Simulation summary

Compound  Space group  Case  Theory  Result
cesium fluoride (CsF$_{2}$)  I4/mmm  -  r2SCAN meta-GGA  calculated density 4.10 g/cm^3; decomposition energy (negative if stable) -49 meV/atom; energy of cohesion 2.86 eV per atom
yttrium gold nitride (Y$_{5}$Au$_{4}$N)  Pmmn  treated as non-magnetic  r2SCAN meta-GGA  calculated density 9.44 g/cm^3; energy of cohesion 5.00 eV per atom; density of states at the Fermi level 0.58 per eV per atom